DFT results

Formula	Space group	Case	Method	Remark	Result
InGaAlP3	Cm	+1.6% biaxial strain in (100), no Poisson relaxation	MACE-MPA-0 (machine-learned potential)	-	energy relative to the unstrained cell 6.909 meV/atom; mean in-plane stress, positive in tension 2.950 GPa
Si2GeO6	C222	+2% biaxial strain in (001), no Poisson relaxation	PET-OMAD-S (machine-learned potential)	-	energy relative to the unstrained cell 8.672 meV/atom; mean in-plane stress, positive in tension 4.625 GPa
ScSn2BiO6	Imm2	-4.5% biaxial strain in the (001) plane	PET-OMat-S+D3(BJ) (machine-learned potential)	-	energy relative to the unstrained cell 38.55 meV/atom; mean in-plane stress, positive in tension -8.775 GPa
Ag3CuIn4	Pmm2	-0.75% isotropic strain within the (001) plane	PET-OMat-S (machine-learned potential)	-	energy relative to the unstrained cell 0.576 meV/atom; mean in-plane stress, positive in tension -0.568 GPa
ZnMnTe2	Pmmm	+2.25% biaxial strain in the (010) plane	SevenNet-l3i5 (machine-learned potential)	-	energy relative to the unstrained cell 6.327 meV/atom; mean in-plane stress, positive in tension 1.864 GPa
HgCdSTe	P3m1	+1.5% uniaxial strain along [11-20], other dimensions held	PBEsol	-	energy relative to the unstrained cell 1.166 meV/atom; uniaxial stress, positive in tension 0.988 GPa
WMoS4	P-6m2	+2% biaxial strain in the (0001) plane	PET-OMat-S+D3(BJ) (machine-learned potential)	-	energy relative to the unstrained cell 11.43 meV/atom; mean in-plane stress, positive in tension 5.088 GPa
orthorhombic BaTiO3	-	uniaxial strain ε = +3% along [010]	PBE	-	energy relative to the unstrained cell 5.113 meV/atom; uniaxial stress, positive in tension 4.148 GPa
Pb2GaSbO6	P4/mmm	uniaxial strain ε = +1.5% along [110]	SevenNet-l3i5 (machine-learned potential)	-	energy relative to the unstrained cell 2.036 meV/atom; uniaxial stress, positive in tension 3.340 GPa
FeNiB2	Pmn21	uniaxial strain ε = +1.5% along [100]	PBE	-	energy relative to the unstrained cell 1.059 meV/atom; uniaxial stress, positive in tension 3.795 GPa
anti-Ruddlesden-Popper Ca4P2O	-	+2.25% biaxial strain in (110), no Poisson relaxation	PET-OMAD-S (machine-learned potential)	-	energy relative to the unstrained cell 9.723 meV/atom; mean in-plane stress, positive in tension 3.109 GPa
AuCr2GaO4	C2/m	+2% biaxial strain in (001), no Poisson relaxation	SevenNet-0 (machine-learned potential)	not the ground state	energy relative to the unstrained cell 8.493 meV/atom; mean in-plane stress, positive in tension 5.340 GPa
wolframite NiWO4	-	-3% isotropic strain within the (100) plane	PET-OMat-S (machine-learned potential)	-	energy relative to the unstrained cell 16.44 meV/atom; mean in-plane stress, positive in tension -8.014 GPa
HfNb7C2N6	Pmm2	-3.6% isotropic strain within the (100) plane	PET-OMat-S (machine-learned potential)	-	energy relative to the unstrained cell 67.58 meV/atom; mean in-plane stress, positive in tension -28.96 GPa
MgCd3S4	R3m	uniaxial strain ε = +2.4% along [0001]	MACE-MPA-0 (machine-learned potential)	-	energy relative to the unstrained cell 2.974 meV/atom; uniaxial stress, positive in tension 1.592 GPa
orthorhombic-II HfO2	-	-1.5% isotropic strain within the (100) plane	PBE	-	energy relative to the unstrained cell 5.610 meV/atom; mean in-plane stress, positive in tension -6.105 GPa
SnGeSi2O8	Cmm2	uniaxial strain ε = +3.6% along [100]	MACE-MPA-0+D3(BJ) (machine-learned potential)	-	energy relative to the unstrained cell 15.33 meV/atom; uniaxial stress, positive in tension 13.99 GPa
gamma-TiH	P42/mmc	+3% biaxial strain in the (001) plane, other dimensions held	PET-OMAD-S (machine-learned potential)	-	energy relative to the unstrained cell 11.74 meV/atom; mean in-plane stress, positive in tension 6.174 GPa
Se	P3121	-1.6% isotropic strain within the (0001) plane	PBE+D3(BJ)	-	energy relative to the unstrained cell 1.440 meV/atom; mean in-plane stress, positive in tension -0.555 GPa
InGaZnO4	R3m	+2.4% biaxial strain in the (0001) plane, other dimensions held	PET-MAD-S 1.6 (machine-learned potential)	-	energy relative to the unstrained cell 15.50 meV/atom; mean in-plane stress, positive in tension 8.430 GPa
TlGaTi2S6	Pmm2	+0.8% isotropic strain within the (001) plane	LDA	-	energy relative to the unstrained cell 0.867 meV/atom; mean in-plane stress, positive in tension 0.822 GPa
GeSi5N8	Pm	-0.8% isotropic strain within the (001) plane	SevenNet-0+D3(BJ) (machine-learned potential)	-	energy relative to the unstrained cell 1.833 meV/atom; mean in-plane stress, positive in tension -3.425 GPa
La2NiZnSb4	P-4m2	-2.4% isotropic strain within the (110) plane	PBE	doubtful	energy relative to the unstrained cell 10.70 meV/atom
HfTi3O8	C2/m	+3% biaxial strain in the (100) plane, other dimensions held	GFN1-xTB (tight binding)	-	energy relative to the unstrained cell 16.97 meV/atom; mean in-plane stress, positive in tension 8.722 GPa
BaSr2Sn3O9	P4/mmm	+1.6% biaxial strain in (001), no Poisson relaxation	PET-OMAD-S+D3(BJ) (machine-learned potential)	-	energy relative to the unstrained cell 8.028 meV/atom; mean in-plane stress, positive in tension 5.747 GPa
AgF	Pm-3m	+2% biaxial strain in the (001) plane, other dimensions held	PBEsol	-	energy relative to the unstrained cell 5.311 meV/atom; mean in-plane stress, positive in tension 3.795 GPa
MgZnGeO4	I212121	uniaxial strain ε = -1.2% along [010]	rigid-ion Morse (force field)	-	energy relative to the unstrained cell 0.212 meV/atom; uniaxial stress, positive in tension -0.473 GPa
SnSiO4	Cmmm	+0.8% isotropic strain within the (100) plane	CHGNet 0.3.0+D3(BJ) (machine-learned potential)	-	energy relative to the unstrained cell 1.826 meV/atom; mean in-plane stress, positive in tension 3.445 GPa
1T-HfS2	-	+2.4% isotropic strain within the (0001) plane	PET-MAD-S 1.6+D3(BJ) (machine-learned potential)	-	energy relative to the unstrained cell 12.33 meV/atom; mean in-plane stress, positive in tension 3.560 GPa
InGa3Al2P6	Cm	+2.4% biaxial strain in (100), no Poisson relaxation	PET-OMAD-S (machine-learned potential)	-	energy relative to the unstrained cell 13.75 meV/atom; mean in-plane stress, positive in tension 4.099 GPa
PtNiAl2	Pmn21	+1.5% biaxial strain in the (100) plane	MACE-MPA-0 (machine-learned potential)	-	energy relative to the unstrained cell 2.782 meV/atom; mean in-plane stress, positive in tension 2.004 GPa
In7GaP4As4	Pmm2	+0.8% isotropic strain within the (001) plane	PBE	-	energy relative to the unstrained cell 0.778 meV/atom; mean in-plane stress, positive in tension 0.560 GPa